Calculated properties

r2SCAN+rVV10 predicts that C$_6$H$_{16}$Cl$_2$CuN$_8$O$_2$S$_2$ in #14 has a number of electrons in occupied 2p states per N atom of 3.4, a DOS-weighted average of E − E$_{VBM}$ over occupied N 2p states of -6.37 eV, a number of electrons in occupied 1s states per H atom of 0.5, a DOS-weighted average of E − E$_{VBM}$ over occupied H 1s states of -6.72 eV, a number of electrons in occupied 3p states per S atom of 4.3 and a DOS-weighted average of E − E$_{VBM}$ over occupied S 3p states of -2.32 eV.

r²SCAN predicts that Ca2Pt4SnGe3 in P-4m2 has a number of electrons in occupied 5d states per Pt atom of 9.1, a mean energy of the filled platinum 5d states measured from the Fermi level of -3.84 eV, a number of electrons in occupied 5s states per Sn atom of 1.4, a mean energy of the filled tin 5s states measured from the Fermi level of -8.08 eV, a number of electrons in occupied 5p states per Sn atom of 2.8 and a mean energy of the filled tin 5p states measured from the Fermi level of -3.92 eV.

r2SCAN+U gives RbNa$_2$PuF$_6$ in #146 a number of electrons in occupied 2p states per F atom of 5.7 and a DOS-weighted average of E − E$_{VBM}$ over occupied F 2p states of -4.81 eV.

r2SCAN+rVV10 gives Mg$_5$Sb$_3$ in #8 a number of electrons in occupied 5s states per Sb atom of 1.8, a DOS-weighted average of E − E$_{VBM}$ over occupied Sb 5s states of -9.48 eV, a number of electrons in occupied 5p states per Sb atom of 4.9 and a DOS-weighted average of E − E$_{VBM}$ over occupied Sb 5p states of -2.55 eV.

r2SCAN+rVV10 gives C$_3$H$_7$N$_{11}$O$_2$ in #9 a number of electrons in occupied 2p states per C atom of 1.8, a DOS-weighted average of E − E$_{VBM}$ over occupied C 2p states of -6.42 eV, a number of electrons in occupied 1s states per H atom of 0.4, a DOS-weighted average of E − E$_{VBM}$ over occupied H 1s states of -7.53 eV, a number of electrons in occupied 2p states per O atom of 4.5 and a DOS-weighted average of E − E$_{VBM}$ over occupied O 2p states of -3.46 eV.

r²SCAN gives Ni$_3$PdPt$_3$ in #148 a number of electrons in occupied 3d states per Ni atom of 8.7, a mean energy of the filled nickel 3d states measured from the Fermi level of -2.19 eV, a number of electrons in occupied 4d states per Pd atom of 9.3, a mean energy of the filled palladium 4d states measured from the Fermi level of -3.15 eV, a number of electrons in occupied 5d states per Pt atom of 9.0 and a mean energy of the filled platinum 5d states measured from the Fermi level of -3.50 eV.

r2SCAN+U predicts that CoV$_2$F$_9$ in #5 has a number of electrons in occupied 3d states per Co atom of 7.1, a mean energy of the filled cobalt 3d states measured from the Fermi level of -3.04 eV, a number of electrons in occupied 3d states per V atom of 2.8, a mean energy of the filled vanadium 3d states measured from the Fermi level of -3.75 eV, a number of electrons in occupied 2p states per F atom of 5.6 and a mean energy of the filled fluorine 2p states measured from the Fermi level of -5.12 eV.

r2SCAN+U gives Cr$_4$WF$_{12}$ in #139 a number of electrons in occupied 3d states per Cr atom of 4.3, a DOS-weighted average of E − E$_{VBM}$ over occupied Cr 3d states of -2.00 eV, a number of electrons in occupied 5d states per W atom of 3.3, a DOS-weighted average of E − E$_{VBM}$ over occupied W 5d states of -6.05 eV, a number of electrons in occupied 2p states per F atom of 5.6 and a DOS-weighted average of E − E$_{VBM}$ over occupied F 2p states of -6.70 eV.

r²SCAN predicts that Zr5Sb3S in P63/mcm has a number of electrons in occupied 4d states per Zr atom of 3.3, a mean energy of the filled zirconium 4d states measured from the Fermi level of -2.50 eV, a number of electrons in occupied 5s states per Sb atom of 1.5, a mean energy of the filled antimony 5s states measured from the Fermi level of -10.55 eV, a number of electrons in occupied 5p states per Sb atom of 3.6 and a mean energy of the filled antimony 5p states measured from the Fermi level of -3.92 eV.

r²SCAN gives RbAcGeO4 in P21/m a number of electrons in occupied 4p states per Rb atom of 5.9, a DOS-weighted average of E − E$_{VBM}$ over occupied Rb 4p states of -9.09 eV, a number of electrons in occupied 6d states per Ac atom of 1.1, a DOS-weighted average of E − E$_{VBM}$ over occupied Ac 6d states of -2.00 eV, a number of electrons in occupied 5f states per Ac atom of 0.4 and a DOS-weighted average of E − E$_{VBM}$ over occupied Ac 5f states of -1.71 eV.

r2SCAN+U gives SrLaFeO4 in I4mm a number of electrons in occupied 2p states per O atom of 5.1 and a DOS-weighted average of E − E$_{VBM}$ over occupied O 2p states of -2.37 eV.

r2SCAN+rVV10 gives BaYBr$_4$ in #15 a number of electrons in occupied 5p states per Ba atom of 5.7, a mean energy of the filled barium 5p states measured from the Fermi level of -16.08 eV, a number of electrons in occupied 4d states per Y atom of 1.8, a mean energy of the filled yttrium 4d states measured from the Fermi level of -4.15 eV, a number of electrons in occupied 4p states per Br atom of 5.6 and a mean energy of the filled bromine 4p states measured from the Fermi level of -6.27 eV.

r²SCAN predicts that FeSi-type RuSi in P213 has a number of electrons in occupied 4d states per Ru atom of 7.5, a DOS-weighted average of E − E$_{VBM}$ over occupied Ru 4d states of -3.23 eV, a number of electrons in occupied 3p states per Si atom of 2.6 and a DOS-weighted average of E − E$_{VBM}$ over occupied Si 3p states of -4.77 eV.

r²SCAN gives NaSr3Y(PO4)3F in P-3 a number of electrons in occupied 4d states per Y atom of 1.1, a DOS-weighted average of E − E$_{VBM}$ over occupied Y 4d states of -2.97 eV, a number of electrons in occupied 3p states per P atom of 1.0, a DOS-weighted average of E − E$_{VBM}$ over occupied P 3p states of -4.56 eV, a number of electrons in occupied 2p states per O atom of 5.1 and a DOS-weighted average of E − E$_{VBM}$ over occupied O 2p states of -2.23 eV.

r2SCAN+U predicts that La$_4$Co$_3$O$_{10}$ in #14 has a number of electrons in occupied 2p states per O atom of 4.9 and a mean energy of the filled oxygen 2p states measured from the Fermi level of -3.35 eV.

r2SCAN+rVV10 predicts that Ba2Ca4Bi3F2 in I4/mmm has a number of electrons in occupied 5p states per Ba atom of 6.0, a mean energy of the filled barium 5p states measured from the Fermi level of -14.59 eV, a number of electrons in occupied 6s states per Bi atom of 1.8, a mean energy of the filled bismuth 6s states measured from the Fermi level of -11.25 eV, a number of electrons in occupied 6p states per Bi atom of 4.9 and a mean energy of the filled bismuth 6p states measured from the Fermi level of -2.72 eV.

r²SCAN predicts that MgCd(AsO$_4$)F in #15 has a number of electrons in occupied 2p states per O atom of 5.1, a DOS-weighted average of E − E$_{VBM}$ over occupied O 2p states of -2.01 eV, a number of electrons in occupied 2p states per F atom of 5.8 and a DOS-weighted average of E − E$_{VBM}$ over occupied F 2p states of -3.10 eV.

r2SCAN+rVV10 gives K$_3$CeY$_3$Te$_8$ in #166 a number of electrons in occupied 5s states per Te atom of 1.7, a DOS-weighted average of E − E$_{VBM}$ over occupied Te 5s states of -9.94 eV, a number of electrons in occupied 5p states per Te atom of 4.7 and a DOS-weighted average of E − E$_{VBM}$ over occupied Te 5p states of -1.51 eV.

r²SCAN gives Mg6Ga10Al in P-31m a number of electrons in occupied 4s states per Ga atom of 1.4, a mean energy of the filled gallium 4s states measured from the Fermi level of -5.73 eV, a number of electrons in occupied 4p states per Ga atom of 2.4, a mean energy of the filled gallium 4p states measured from the Fermi level of -3.41 eV, a number of electrons in occupied 3p states per Al atom of 2.3 and a mean energy of the filled aluminum 3p states measured from the Fermi level of -3.80 eV.

r²SCAN gives Ti$_3$IrAl$_2$N in #227 a number of electrons in occupied 3d states per Ti atom of 2.8, a mean energy of the filled titanium 3d states measured from the Fermi level of -2.00 eV, a number of electrons in occupied 5d states per Ir atom of 8.1, a mean energy of the filled iridium 5d states measured from the Fermi level of -3.49 eV, a number of electrons in occupied 3p states per Al atom of 2.4 and a mean energy of the filled aluminum 3p states measured from the Fermi level of -3.41 eV.

r²SCAN predicts that Fe$_3$NiSb$_{12}$ in #148 has a number of electrons in occupied 3d states per Fe atom of 7.0, a mean energy of the filled iron 3d states measured from the Fermi level of -1.58 eV, a number of electrons in occupied 3d states per Ni atom of 8.9, a mean energy of the filled nickel 3d states measured from the Fermi level of -2.33 eV, a number of electrons in occupied 5s states per Sb atom of 1.7 and a mean energy of the filled antimony 5s states measured from the Fermi level of -9.15 eV.

r²SCAN predicts that LaAg$_2$Ga$_2$ in #129 has a number of electrons in occupied 5d states per La atom of 2.1, a mean energy of the filled lanthanum 5d states measured from the Fermi level of -2.06 eV, a number of electrons in occupied 4f states per La atom of 0.1, a mean energy of the filled lanthanum 4f states measured from the Fermi level of -1.56 eV, a number of electrons in occupied 4d states per Ag atom of 9.7 and a mean energy of the filled silver 4d states measured from the Fermi level of -5.25 eV.

r²SCAN predicts that Ti$_4$GaAsN$_2$ in #187 has a number of electrons in occupied 4s states per As atom of 1.6, a mean energy of the filled arsenic 4s states measured from the Fermi level of -11.87 eV, a number of electrons in occupied 4p states per As atom of 3.6, a mean energy of the filled arsenic 4p states measured from the Fermi level of -3.90 eV, a number of electrons in occupied 2p states per N atom of 4.1 and a mean energy of the filled nitrogen 2p states measured from the Fermi level of -5.60 eV.

r²SCAN gives La$_2$Rh$_4$GaP$_3$ in #115 a number of electrons in occupied 4s states per Ga atom of 1.1, a mean energy of the filled gallium 4s states measured from the Fermi level of -7.05 eV, a number of electrons in occupied 4p states per Ga atom of 2.0, a number of electrons in occupied 3p states per P atom of 3.5 and a mean energy of the filled phosphorus 3p states measured from the Fermi level of -4.52 eV.